Simulation summary

Within HSE06 on r2SCAN geometries, an O atom (bonded to 1 In and 2 Ga; 3.29 Å from the defect) at an O vacancy (charge +2; the missing O was bonded to 2 Ga and 1 Zn; nearest metals Ga at 2.3 Å, Ga at 2.8 Å, Zn at 3.4 Å and In at 4.0 Å) in low-density non-crystalline InGaZnO4 (mass density 5.24 g/cm³) (remark: such values missed their lab check; a learned potential made the glass) is found to have a quadrupole coupling C_Q of ¹⁷O of 4.85 MHz.